Calculated properties

At the scalar-relativistic Hartree-Fock level, an isolated system of one neutral rubidium atom and one neutral hafnium atom (lowest state found, E(AB) − E(A) − E(B)) (remark: not checked against measurements; lacks spin-orbit coupling, which matters here) shows an E$_{int}$ at R = 3 Å of 0.599 eV.
At the DD-PBE0 on HSE06 geometries level, an aluminum substitutional (Al$_{\mathrm{C}}$) in carbon (Fd$\bar{3}$m, cubic) (charge 0, spin 1/2, about C3v symmetry, nucleus: Al with 4 C at 1.77 to 1.84 Å, part of the defect, 1.84 Å from the atom with the most spin) shows a ²⁷Al C$_{Q}$ of 21.3 MHz and a spin density integrated over the atom's Voronoi cell of 0.060 electrons.